[HSE06-D3(BJ)//r²SCAN+rVV10] NH2/NH-terminated amorphous Si3N4 (4.3 NH2/nm², 4.3 NH/nm²), reaction [C2F3O2]* + Ru(tmm)(CO)3 → [C2F3O2]Ru(tmm)(CO)2* + CO (Ru(tmm)(CO)3 = tricarbonyl(trimethylenemethane)ruthenium) at a full inhibitor layer of CF3COOH (bound by CF3COOH + NH2* → C2O2F3* + NH3; 3.4 per nm²), 1.16 nm² supercell (remark: not checked against measurements; its edge-sharing tetrahedra may be unusually reactive; one patch of a glass that a learned potential made; the slab has a lower form): reaction energy from the separated reactants to the adsorbed products = 1.22 eV, net reaction energy with reactants and products at infinite separation = 1.37 eV
[PBE0-D3(BJ)//ωB97X-D3(BJ)] the gas-phase dissociative electron attachment e⁻ + PCl2(NEtMe) → PCl(NEtMe) + Cl⁻ (remark: not checked against measurements): thermochemical threshold at 0 K = -0.04 eV
[RPBE on r²SCAN geometries] TiN (Fm-3m), Hf on Ti's site at the top of the slip by 1/2[1-10] on (110) (remark: not checked against measurements): E_seg at the site nearest the fault plane, negative for binding = 0.114 eV, E_seg at the most stable site near the fault, negative for binding = 0.034 eV
[r²SCAN+rVV10] a 4-atom Ru cluster on Co(0001), lowest form found, unreacted with the surface (remark: this method missed its lab check; its magnetic state differs between methods): E_b = [n E_adatom/slab − E_cluster/slab − (n − 1) E_slab]/n = 0.39 eV, detachment energy of one atom to an isolated adatom = 0.73 eV, energy per atom relative to the bulk metal = 1.36 eV, cohesive energy per atom of the adsorbed cluster, including its bonding to the surface, vs. free atoms (positive = bound) = 5.31 eV, fragmentation energy, N → 2 + 2 atoms, both fragments adsorbed = 1.01 eV
[DFT-r2SCAN] Co at the Σ5 (310)[001] symmetric tilt grain boundary of Cu (fcc), substitutional solute on the Cu site, 2.47 atoms nm⁻²: minimum Co-Cu distance = 2.58 Å, cobalt solute charge by Bader partitioning = 0.33 e, Δδ_n (normal expansion, relative to clean GB) = 0.01 Å, m_Co, magnetic moment of the Co solute = 1.98 μ_B
[r²SCAN+rVV10] Si(110), with one H on each top Si atom, after adsorbing 4.8 H per nm², 1.25 nm² cell (remark: a rebuilt layer, which a real surface needn't reach): initial mean Bader charge of surface Si later bonded to 1 added H = 0.22 e, ⟨q_Bader⟩ after modification, surface Si coordinated by 1 added H = 0.90 e, average initial length of the Si–Si back bonds left unbroken by the modification, for surface Si atoms that bond to 1 added H = 2.351 Å, mean Si–Si back-bond length after modification, intact back bonds of surface Si bonded to 1 added H = 2.345 Å
[DFT-r2SCAN] monoclinic gallium oxide, Te_{O}, O site, CN = 3 (Ga), d_avg = 1.91 Å, M = 0 μB (q = +4), 1 μB (q = +3) (remark: the same atoms are lower as another defect; one charge is never the lowest (negative U)): total mass-weighted distortion ΔQ (+4/+3) = 5.08 amu^½ Å, largest atom displacement on changing charge state, +4/+3 = 0.74 Å
[r²SCAN on PBEsol geometries] NiAl (Pm-3m), randomly placed Ni atoms on Al sites, 2.8 per 100 lattice sites, or 6% of the Al sites: density of states at the Fermi level = 0.45 states/(eV atom)
[r²SCAN on r²SCAN+rVV10 geometries] amorphous HfO2 with 6.7 OH groups/nm², surface Hf atom (bonded to 6 O, and to N of the adsorbate; 3.0 Å below the adsorbate-free surface's top heavy atom) beside reacted Hf(NMe2)4 (turned into C8H25HfN4 (with H from the slab, on Hf and O)), surface coverage 0.84 nm⁻² (remark: one small patch, and a learned potential made the glass; other products may be lower): ground-state q_Bader(Hf) = 2.65 e, Bader charge on core-ionised Hf, counting the hole's positive charge = 2.77 e
[PBE0-D3(BJ)//ωB97X-D3(BJ)] gaseous Si(NH2), name: amidosilicon (remark: not checked against measurements; a ground state's spin is unsure; the ion is at best metastable): adiabatic electron affinity = 0.10 eV, first VDE of the corresponding monoanion = 0.38 eV
[DFT-r2SCAN] amorphous In-Zn-O with In:Zn = 1:2, O atom (bonded to 1 In and 3 Zn; 3.74 Å from the defect) at an O vacancy holding one H (charge +1; as H on metal; the missing O was bonded to 1 In and 2 Zn; nearest metals Zn at 1.9 Å, In at 2.0 Å, Zn at 2.0 Å, In at 3.2 Å and Zn at 3.3 Å) (remark: such values missed their lab check; a learned potential made the glass): nuclear quadrupole coupling constant C_Q of ¹⁷O = -1.58 MHz, quadrupolar asymmetry = 0.54
[ωB97M-V//ωB97X-D3(BJ)] gaseous Al(NH2)2, name: diamidoaluminium: weight of Al-centered 3s orbitals in the vertical-ionization hole orbital = 43 %, weight of Al-centered 3p orbitals in the vertical-ionization hole orbital = 32 %, weight of N-centered 2p orbitals in the vertical-ionization hole orbital = 8 %, weight of N-centered 2s orbitals in the vertical-ionization hole orbital = 5 %, weight of H-centered 1s orbitals in the vertical-ionization hole orbital = 5 %, proportion of the orbital losing an electron on vertical ionization that is not described by the free atoms' occupied shells = 7 %
[B3LYP-D4/C-PCM] aqueous-phase GeH3-SnH3, dash indicates the target bond, before onset of attack: r(Ge–Sn_leaving) = 2.610 Å
[B2GP-PLYP-D3(BJ)//ωB97X-D3(BJ)] gas-phase ion-pair formation e⁻ + MeCN → CMe⁻ + N⁺ + e⁻, parent molecule: acetonitrile (remark: not checked against measurements): thermochemical threshold at 0 K = 23.26 eV
[r²SCAN+rVV10] SF6 adsorbate on a dried a-SiO2 slab with strained, exposed Si and 1.4 free OH groups/nm², adsorbed without dissociation, 0.69/nm² (remark: one small patch, and a learned potential made the glass; the surface is metastable, as it has a lower form): deformation energy of the substrate = 0.00 eV, ΔE_def of the adsorbate = 0.00 eV, interaction energy between the distorted adsorbate and distorted surface = -0.37 eV, ΔE_c,nl on adsorption (nonlocal dispersion term) = -0.26 eV
[DFT-r2SCAN] amorphous InGaZnO4 quenched at 270 K/ps, O atom (bonded to 1 In, 1 Ga and 2 Zn; 2.99 Å from the defect) at an O vacancy (charge +2; the missing O was bonded to 2 In and 2 Zn; nearest metals Zn at 1.6 Å, Zn at 1.9 Å, In at 2.5 Å, In at 2.6 Å and Ga at 3.0 Å) (remark: not checked against measurements; a learned potential made the glass; includes a lasting rearrangement of the glass; without the cell's charged background, about 0.2 eV higher per unit of positive charge; with the core hole its sign may differ): O 1s binding energy shift in the initial-state approximation, relative to the O mean in the pristine film = 0.25 eV, ΔE_B(O 1s, initial state) with respect to the same site in the defect-free cell = 0.09 eV